Simulation summary

Compound  Symmetry  Functional  Remark  Energy of mixing from HfSnS2Se2 and HfSnTe2Se2 in the C2 structure [meV/atom]
HfSnTeSSe2  P1  DFT (PBE)  -  0.511
Sn2Hf2TeS3Se4  P1, #1  PBE0  doubtful: it includes the strain energy of another functional's geometry  3.985